Computed values

According to PBEsol, P on the Ni site at the coincidence interface between NiAl(110) and O-terminated α-quartz SiO2(0001) (1 solute per 1.74 nm², 15:8 surface unit cell match, twist angle 30°, SiO2 strain 2.9% and 0.8%) (remark: the same calculation in r2SCAN missed its lab check; an idealized interface, with no sites tried inside the SiO2; the partner has distorted; the fracture surfaces are metastable; the conductor would break within itself first; the bare oxygen-rich face may have a lower form) has a Δ(2γ_int) per solute atom in the Rice-Wang model, solute on the NiAl fracture surface (negative = embrittling) of -0.21 eV. At the r2SCAN level, fcc Ir Σ11 (113)[1-10] symmetric tilt grain boundary containing O solute (solute coverage of one atom per 0.86 nm²) (remark: only its sign was checked against measurements) shows a change in ideal work of separation per segregant atom, Rice-Wang thermodynamic model, segregant remaining at its as-fractured site (negative if embrittling) of -2.33 eV and a change in work of separation per unit area (solute left in its as-cleaved position) of -0.44 J/m2.